DFT results

We ran r²SCAN+U shifted to the HSE06 gap on CoFeGe2O6 (C2/c, no. 15) and found that its refractive index at 589 nm in a direction 34° from the a axis is 1.97, its index of refraction for b-polarized light (589 nm) is 1.98 and its refractive index at 589 nm at 44° to the c axis is 2.03.